{"formula": "brizziite (sodium metaantimonate)", "xc": "rev-vdW-DF2", "formation energy [eV per atom]": -1.70}